Simulation summary

[DFT-PBEsol] ordered K0.5Na2.5AuO in I4/mmm: Hill shear modulus = 19.44 GPa, isotropic Young's modulus in the Voigt–Reuss–Hill (VRH) scheme = 48.40 GPa, max. Γ phonon freq. (computed cell) = 355.3 cm⁻¹
[MACE-MPA-0 (machine-learned potential)] Ni3Sn3Bi in Cm, (010) surface, 4.1 Å slab: γ_surf = 0.8 J/m^2